PET-OMat-S (machine-learned potential) gives Sc2SbAsSe6 (Pm) a Hill shear modulus of 13.38 GPa, a VRH Young's modulus of 35.13 GPa, a maximum phonon frequency at Γ (simulation cell) of 265.3 cm^-1, an alloy formation enthalpy from the P21/m parent compounds ScAsSe3 and ScSbSe3 of 3.580 meV per atom, a Poisson's ratio ν_H in the Hill approximation of 0.312 and a polycrystalline longitudinal sound velocity of 3.207 km s⁻¹.